Calculated properties

Compound  Space group  Case  Method  Atomic volume [A^3/atom]
Fe4CoNi15  P4/mmm, no. 123  uniaxial strain ε = -2% along [110]  SevenNet-l3i5 (machine-learned potential)  10.9